First-principles data

Within HSE06, stannite copper cadmium germanium sulfide(100) surface (film thickness 13.6 Å) is found to have a calculated lowest direct band-gap energy E_dir of 1.671 eV. In experiments on bulk Cu2CdGeS4 (orthorhombic, Pmn21), the band gap is 2.05 eV.
Within r²SCAN+SOC, rhombohedral BaMgPdAl(11-20) surface in R3m, no. 160 (film thickness 11.2 Å) is found to have a surface energy γ of 0.74 J m⁻².
Within r²SCAN+D3(BJ)-ATM, the neutral point defect V_Al in tetragonal AgAlSiTe4 in I-4, no. 82 (pure-element reservoirs, 35-atom supercell) is found to have a defect formation energy of 2.98 eV.
The point defect Lu_In in phi-AgIn2 (site fraction 1/16) was studied in PBEsol, where its N(E) within ~0.4 eV of EF equals 0.383 states/eV per atom.
A 2D sheet of monoclinic SnTiNb2S8 in C2, no. 5 (1 monolayer) was studied in LDA, where its N(E) within ~0.2 eV of EF equals 0.410 states/eV per atom.
A 2D sheet of rhombohedral MoSSe in R3m, no. 160 (4-layer stack) was studied in HSE06+D3 (remark: doubtful), where its electron affinity χ equals 3.54 eV.
Within LC-ωPBE, the neutral point defect V_Cd in tetragonal Mg3Cd2ZnTe6 in P-4m2, no. 115 (supercell size: 48 atoms) (remark: doubtful: the k-mesh, or the interpolation on it, may be too coarse) is found to have a calculated largest Eg near the Fermi energy of 4.592 eV, a calculated energy gap between occupied and unoccupied states of 4.592 eV, a total spin magnetic moment of the cell of 2 Bohr magnetons and a maximum local spin moment of 0.339 Bohr magnetons.
Within r2SCAN, Ni2In-type FeNiGe(11-20) surface (film thickness 8.0 Å) (remark: not the ground state) is found to have a N(E) within ~0.2 eV of EF of 0.598 states/eV per atom, a spin polarization near the Fermi level of -32.97 % and a maximum local spin moment of 2.989 Bohr magnetons.
The point defect In_Ag (6-fold site) in rhombohedral Zr3Ag3S8 in R-3m, no. 166 (site fraction 1/6) was studied in r2SCAN, where its substitution energy equals -2.57 eV.
The point defect Cl_Se (site 1 of 5) in monoclinic Hf2Pt3Se5Te5 in Cm, no. 8 (site fraction 1/10) was studied in HSE06+D3(BJ), where its N(E) within ~0.4 eV of EF equals 0.130 states/eV per atom.
NiRu8 in I4/mmm was studied in r2SCAN, where its cell volume per atom equals 13.3 Å^3/atom.
Within PBEsol, L12 TmPt3 is found to have a N(E) within ~0.2 eV of EF of 2.626 states/eV per atom, a ⟨vF⟩ of 1.312 10⁵ m/s, a spin polarization near the Fermi level of -73.49 % and a maximum local spin moment of 1.670 Bohr magnetons.
tetragonal Ta2NiPd11Al2 in I4/mmm, no. 139 was studied in PET-OMat-S (machine-learned potential), where its incompressibility equals 175 GPa.
A (110)-cut slab of PtAuGa2 (~9 Å thick, indexed on the ordered crystal's axes) was studied in HSE06, where its N(E) within ~0.2 eV of EF equals 0.245 states/eV per atom.
Within r2SCAN, rhombohedral LaPdAg2In4(10-10) surface in R-3m, no. 166 (film thickness 4.0 Å) is found to have a N(E) within ~0.2 eV of EF of 0.792 states/eV per atom.
Within LDA, the point defect Fe_Rh in trigonal RhCu2 in P-3m1, no. 164 (site fraction 1/9) (remark: doubtful) is found to have a spin polarization near the Fermi level of -6.40 % and a total spin magnetic moment of the cell of 2.877 Bohr magnetons.